| Compound | Symmetry | Functional | Remark | CBM effective mass [m_e] |
|---|---|---|---|---|
| CuAl₃P₂S₂ | P4̄m2 | PBEsol | doubtful | 0.40 |